Compound; Space group; Theory; Theoretical energy band gap [eV]
WMnNiAl intermetallic; F4̄3m, no. 216; r2SCAN+SOC; 0.00
radium strontium selenide RaSr₂Se₃; P3̄m1, no. 164; HSE06 hybrid DFT; 2.96
sodium gold barium telluride NaAuBaTe₂; P2/c, no. 13; r2SCAN meta-GGA; 2.09
CeIr intermetallic; P6₃/mmc, no. 194; HSE06 hybrid DFT; 0.00
CaSeO₄ (calcium selenate); I4₁/amd, no. 141; HISS+SOC; 6.97
HfSi₆C₂Ge₅; R3m, no. 160; optB88-vdW; 0.00
Na₂AuBi intermetallic; Cmcm, no. 63; HISS; 0.80
cadmium mercury beryllium telluride Cd₂HgBe₂Te₅; R3m, no. 160; RS-DDH; 1.43